DFT results

bixbyite In<sub>2</sub>O<sub>3</sub>, La<sub>i</sub> migration, q = +3 by DFT (r2SCAN) (remark: this method missed its lab check) -> migration barrier (in all three dimensions) 2.27 eV
zinc-blende ZnSe, diffusion of Se-site S via Se vacancies, q = +2 by DFT (r2SCAN) -> migration barrier (in all three dimensions) 1.81 eV, top of the highest hop in which the guest moves 1.81 eV